First-principles data

Calculations on Ag at the Σ5 (310)[001] symmetric tilt grain boundary in fcc Cu (substituting for Cu, 4.95 solute atoms per nm²) with r²SCAN + Landauer transport (remark: this method missed its lab check on pure metals' clean boundaries) yield a solute contribution to the specific grain boundary resistance of 0.036 fΩ m², an AR of 0.189 fΩ m², a R̄ of 17.8 % and a Landauer G/A of 0.9412 ×10¹⁵ S/m².
With PBEsol + Landauer transport, we obtain for the Sc-decorated (10-11)[1-210] symmetric tilt grain boundary in hcp Ru (replacing Ru, 7.6 solute atoms per nm²) (remark: the same calculation in r2SCAN missed its lab check on pure metals' clean boundaries; may not be converged) a solute contribution to the specific grain boundary resistance of 0.679 fΩ m², an AR of 0.963 fΩ m², a R̄ of 60.9 % and a Landauer G/A of 0.6323 ×10¹⁵ S/m².
Calculations on Si impurity at the bcc Mo Σ9 (221)[1-10] symmetric tilt GB (replacing Mo, 1.12 solute atoms per nm²) with LAK + Landauer transport (remark: the same calculation in r2SCAN missed its lab check on pure metals' clean boundaries; may not be converged) yield a solute contribution to the specific grain boundary resistance of -0.055 fΩ m², an AR of 0.890 fΩ m², a R̄ of 50.6 % and a Landauer G/A of 0.5687 ×10¹⁵ S/m².
With PBEsol + Landauer transport, we obtain for substitutional Cl on the Ni site at the Σ7(321)[-111] symmetric tilt grain boundary in CsCl-type NiAl (3.26 solutes per nm² of boundary) (remark: the same calculation in r2SCAN missed its lab check on pure metals' clean boundaries; the solute changed the boundary's structure; may not be converged) a solute contribution to the specific grain boundary resistance of 0.44 fΩ m², an AR of 1.15 fΩ m², a R̄ of 54.7 % and a Landauer G/A of 0.4759 ×10¹⁵ S/m².